Computed values

Calculations on Ag_Ti substitutional defect in amorphous Ti$_{42}$C$_{17}$N$_{41}$ (arithmetic mean over sites) with RPBE on r²SCAN geometries (remark: not checked against measurements; a learned potential made the glass; only 1 site gave a value; sites were chosen for an easy hop of the host's atom) yield a migration energy for exchange with a neighbouring Ti vacancy of 0.34 eV.